DFT results

r²SCAN+rVV10 run on orthorhombic Nb₂Cs₅S₄Cl₉ in Immm, No. 71 finished: mean on-site interatomic force constant (IFC) for Cs = 31 N/m, mean on-site interatomic force constant (IFC) for Nb = 342 N/m, mean on-site interatomic force constant (IFC) for S = 203 N/m, mean on-site interatomic force constant (IFC) for Cl = 59 N/m
r²SCAN run on Zn2MoO4(TeO3) in P21 finished: mean on-site interatomic force constant (IFC) for Zn = 150 N/m, mean on-site interatomic force constant (IFC) for Mo = 948 N/m, mean on-site interatomic force constant (IFC) for Te = 477 N/m, mean on-site interatomic force constant (IFC) for O = 242 N/m
r²SCAN run on tetragonal CuHfSiAs in P4/nmm, No. 129 finished: mean on-site interatomic force constant (IFC) for Hf = 194 N/m, mean on-site interatomic force constant (IFC) for Cu = 80 N/m, mean on-site interatomic force constant (IFC) for Si = 147 N/m, mean on-site interatomic force constant (IFC) for As = 170 N/m
r²SCAN run on BaPdO3 in P63cm finished: mean on-site interatomic force constant (IFC) for Ba = 81 N/m, mean on-site interatomic force constant (IFC) for Pd = 606 N/m, mean on-site interatomic force constant (IFC) for O = 184 N/m
r²SCAN+rVV10 run on Ce(SO4)2·4H2O in Fddd finished: mean on-site interatomic force constant (IFC) for Ce = 311 N/m, mean on-site interatomic force constant (IFC) for H = 248 N/m, mean on-site interatomic force constant (IFC) for S = 1180 N/m, mean on-site interatomic force constant (IFC) for O = 418 N/m
r²SCAN run on rhombohedral ordered Ga₀.₅Al₀.₅F₃ in R3̄, No. 148 finished: mean on-site interatomic force constant (IFC) for Ga = 375 N/m, mean on-site interatomic force constant (IFC) for Al = 380 N/m, mean on-site interatomic force constant (IFC) for F = 170 N/m
r²SCAN run on filled skutterudite Fe₄ThP₁₂ finished: mean on-site interatomic force constant (IFC) for Th = 147 N/m, mean on-site interatomic force constant (IFC) for Fe = 337 N/m, mean on-site interatomic force constant (IFC) for P = 216 N/m
r²SCAN+rVV10 run on hexagonal LiBrO₄·3H₂O in P6₃mc, No. 186 finished: mean on-site interatomic force constant (IFC) for Li = 60 N/m, mean on-site interatomic force constant (IFC) for H = 284 N/m, mean on-site interatomic force constant (IFC) for Br = 1023 N/m, mean on-site interatomic force constant (IFC) for O = 396 N/m